Calculated properties

Task: estimate the SOGGA result for SnRh3 in P6_3/mmc, hexagonal.
Answer: density of states within about 0.4 eV of the Fermi energy 0.918 states/eV per atom

Q: What does HSEsol give for Fe substituting for In (site 3 of 3) in Pt3In2 in P63/mmc (1 in 16)?
A: The density of states within about 0.4 eV of the Fermi energy is 0.176 states/eV per atom, the spin polarisation near the Fermi level is -4.40 %, the total magnetic moment per cell is 4.576 Bohr magnetons and the highest spin magnetic moment among all atomic sites is 3.911 Bohr magnetons.

Task: estimate the DFT (PBEsol) result for Cd on the Al site (next to 6 Al, 6 Fe and 2 Mn) in Al6Fe5Mn in Cmmm, orthorhombic (1 in 18).
Answer: density of states within about 0.4 eV of the Fermi energy 1.034 states/eV per atom, spin polarisation near the Fermi level -52.31 %, total magnetic moment per cell 16.14 Bohr magnetons and highest spin magnetic moment among all atomic sites 2.423 Bohr magnetons

Q: What does DFT (r2SCAN) give for a neutral As-site vacancy (5-fold site) in InIr4La2As3 in P-4m2, tetragonal (30-atom cell)?
A: The density of states within about 0.4 eV of the Fermi energy is 0.405 states/eV per atom.